Simulation summary

Within BEEF-vdW, Sr-åkermanite (MgSr<sub>2</sub>Si<sub>2</sub>O<sub>7</sub>) is found to have a calculated lowest direct bandgap of 4.96 eV.